Computed values

Within r²SCAN+rVV10, the etch step (*O)3SiF + SF4(g) → (*O)2SiF2 + *OSF3 (SF4 breaking the Si-O back bond) on amorphous SiO2 with a surface OH density of 4.1 nm⁻² (Si site with initial bond lengths Si-F 1.58 Å and Si-O 1.60, 1.61, 1.63 Å, breaking the 1.60 Å bond, 1.45 nm² cell) (remark: one patch of a glass that a learned potential made; one site of one small amorphous model; the reference surface relaxed to a lower form; the surface is metastable, as it has a lower form; charges from the smooth valence density) is found to have a net Bader charge on the atoms originating from the gas, with the products adsorbed of -0.29 e.